Simulation summary

crystal; space group; theory; formation energy from the elements [eV per atom]
Fe2TcO5; C2/c; r2SCAN+U; -1.71
Mg₃NiAlMo₆N₁₂; #149; DFT-r2SCAN; -0.84
Co2GaB; Amm2; DFT-r2SCAN; -0.13
strontium niobium arsenide (Sr₃Nb₂As₄); #14; DFT-r2SCAN; -1.05